Compound & Space group & System & Method & Remark & Result \\
\hline
YBr & P-3m1 & sheet, 1 layer & r²SCAN+D3(BJ) & - & mean distance to the nearest neighbour 2.912 Å; height between the outermost atoms 6.762 Å; lattice constant a 3.763 Å \\
chalcopyrite silver indium sulfide & - & (110) face, t$_{film}$ = 4.2 Å & PBE & - & mean distance to the nearest neighbour 2.436 Å; distance between the film's outermost nuclei 3.012 Å; shortest distance between two atoms 2.430 Å \\
YFe2Si2 & I4/mmm & (100) surface, 7.8 Å film & PBEsol & doubtful & mean distance to the nearest neighbour 2.377 Å; distance between the film's outermost nuclei 6.011 Å; shortest distance between two atoms 2.210 Å \\
InGaAsSb & Pmm2 & (100) face, t$_{film}$ = 10.9 Å & PBE & - & mean distance to the nearest neighbour 2.629 Å; distance between the film's outermost nuclei 9.740 Å; shortest distance between two atoms 2.469 Å \\
Ni3Sn2Sb2 & C2/m & (001) surface, 10.2 Å film & PBEsol & - & mean distance to the nearest neighbour 2.543 Å; distance between the film's outermost nuclei 8.330 Å; shortest distance between two atoms 2.449 Å \\
Ge2SSe & P21/m & sheet, 4 layers & rev-vdW-DF2 & - & mean distance to the nearest neighbour 2.487 Å; height between the outermost atoms 18.93 Å; mean spacing of the layers 5.411 Å \\
SrCu$_2$Sb$_2$ & P4/nmm & (100) face, t$_{film}$ = 4.6 Å & PBE & - & mean distance to the nearest neighbour 2.701 Å; distance between the film's outermost nuclei 2.993 Å; shortest distance between two atoms 2.586 Å \\
cooperite (platinum(II) sulfide) & - & (101) face, t$_{film}$ = 6.0 Å & r2SCAN & - & mean distance to the nearest neighbour 2.277 Å; distance between the film's outermost nuclei 4.353 Å; shortest distance between two atoms 2.262 Å \\
La$_2$Co$_3$ & Cmce & (110) face, t$_{film}$ = 8.5 Å & PBEsol & - & mean distance to the nearest neighbour 2.412 Å; distance between the film's outermost nuclei 7.919 Å; shortest distance between two atoms 2.239 Å \\
Ru$_2$PtNi & P4mm & (110) face, t$_{film}$ = 3.8 Å & PBE & - & mean distance to the nearest neighbour 2.471 Å; distance between the film's outermost nuclei 1.987 Å; shortest distance between two atoms 2.430 Å \\
CoPdSi$_2$ & P2$_1$ & (100) face, t$_{film}$ = 9.3 Å & PBE & - & mean distance to the nearest neighbour 2.376 Å; distance between the film's outermost nuclei 7.719 Å; shortest distance between two atoms 2.303 Å \\
MgTa2O6 & P42/mnm & (001) surface, 13.9 Å film & PBE & - & mean distance to the nearest neighbour 1.937 Å; distance between the film's outermost nuclei 13.25 Å; shortest distance between two atoms 1.862 Å \\
HfTiGe2Si2 & C2 & (100) surface, 4.4 Å film & PBE & - & mean distance to the nearest neighbour 2.548 Å; distance between the film's outermost nuclei 3.023 Å; shortest distance between two atoms 2.493 Å \\
In$_2$AlAs$_2$Sb & Imm2 & (010) face, t$_{film}$ = 6.5 Å & PBEsol & - & mean distance to the nearest neighbour 2.610 Å; distance between the film's outermost nuclei 4.955 Å; shortest distance between two atoms 2.509 Å \\
Pb$_2$SnO$_3$ & P2$_1$/m & two-dimensional structure, number of layers: 1 & rev-vdW-DF2 & - & mean distance to the nearest neighbour 2.249 Å; height between the outermost atoms 2.522 Å; lattice constant a 4.098 Å; lattice constant b 11.29 Å \\
AuCuSb$_2$ & P$\bar{3}$m1 & (10$\bar{1}$0) face, t$_{film}$ = 15.1 Å & PBE & - & mean distance to the nearest neighbour 2.688 Å; distance between the film's outermost nuclei 13.72 Å; shortest distance between two atoms 2.647 Å \\
TiVO4 & P-421m & (100) surface, 6.8 Å film & PBEsol & - & mean distance to the nearest neighbour 1.819 Å; distance between the film's outermost nuclei 6.452 Å; shortest distance between two atoms 1.740 Å \\
NbWO$_4$ & Cmmm & (100) face, t$_{film}$ = 13.9 Å & LDA & - & mean distance to the nearest neighbour 1.956 Å; distance between the film's outermost nuclei 13.53 Å; shortest distance between two atoms 1.831 Å \\
CaHfO2F2 & R3m & (11-20) surface, 5.5 Å film & LDA & - & mean distance to the nearest neighbour 2.038 Å; distance between the film's outermost nuclei 6.661 Å; shortest distance between two atoms 1.912 Å \\
α-platinum dioxide & P6$_3$mc & two-dimensional structure, 3-layer & PBE+D3(BJ) & - & mean distance to the nearest neighbour 2.046 Å; height between the outermost atoms 10.42 Å; mean spacing of the layers 4.263 Å \\
PtCdAl2 & P-3m1 & (10-10) surface, 10.7 Å film & PBEsol & - & mean distance to the nearest neighbour 2.518 Å; distance between the film's outermost nuclei 8.071 Å; shortest distance between two atoms 2.421 Å \\
ordered Ta$_{0.5}$Nb$_{0.5}$P & Pmm2 & (010) face, t$_{film}$ = 5.0 Å & r2SCAN & - & mean distance to the nearest neighbour 2.445 Å; distance between the film's outermost nuclei 3.383 Å; shortest distance between two atoms 2.355 Å \\
ordered Mg$_{0.5}$Cd$_{0.5}$Se & R3m & (11$\bar{2}$0) face, t$_{film}$ = 10.8 Å & r2SCAN & - & mean distance to the nearest neighbour 2.558 Å; distance between the film's outermost nuclei 9.008 Å; shortest distance between two atoms 2.502 Å \\
umangite (Cu$_3$Se$_2$) & - & (100) face, t$_{film}$ = 12.5 Å & PBEsol & - & mean distance to the nearest neighbour 2.352 Å; distance between the film's outermost nuclei 12.25 Å; shortest distance between two atoms 2.293 Å \\
HfBiZn & P4/mmm & (110) face, t$_{film}$ = 9.1 Å & PBEsol & - & mean distance to the nearest neighbour 2.721 Å; distance between the film's outermost nuclei 8.086 Å; shortest distance between two atoms 2.392 Å \\
nickel (Ni) & Fm$\bar{3}$m & (110) face, t$_{film}$ = 6.2 Å & PBE & - & mean distance to the nearest neighbour 2.402 Å; distance between the film's outermost nuclei 4.780 Å; shortest distance between two atoms 2.390 Å \\
As$_2$Sb$_2$Se$_3$Te$_3$ & Cm & two-dimensional structure, 2-layer & PBE+D3(BJ) & - & mean distance to the nearest neighbour 2.656 Å; height between the outermost atoms 9.380 Å; mean spacing of the layers 5.907 Å \\
cadmium telluride (CdTe) & - & (10$\bar{1}$0)-oriented slab, thickness ≈ 12 Å, S substituted for the outermost Te & PBE & - & mean distance to the nearest neighbour 2.684 Å; height between the outermost atoms 8.800 Å; distance from a replaced site to the nearest atom of the rest of the film 2.458 Å \\
rock salt tin selenide & Fm$\bar{3}$m & (001) face, t$_{film}$ = 9.0 Å & r2SCAN & - & mean distance to the nearest neighbour 2.895 Å; distance between the film's outermost nuclei 5.803 Å; shortest distance between two atoms 2.889 Å \\
copper(II) selenide (CuSe) & - & (110)-oriented slab, thickness ≈ 8 Å, O substituted for the outermost Se & PBEsol & - & mean distance to the nearest neighbour 2.029 Å; height between the outermost atoms 4.565 Å; distance from a replaced site to the nearest atom of the rest of the film 1.893 Å \\
rock-salt ZrN & Fm-3m & (110) surface, 9.8 Å film & PBE & - & mean distance to the nearest neighbour 2.219 Å; distance between the film's outermost nuclei 7.957 Å; shortest distance between two atoms 2.179 Å \\
hexagonal CsTaTe3 (10-10) surface & P63/mmc & 6.9 Å thick film & PBEsol & - & mean distance to the nearest neighbour 2.979 Å; distance between the film's outermost nuclei 4.563 Å; shortest distance between two atoms 2.766 Å \\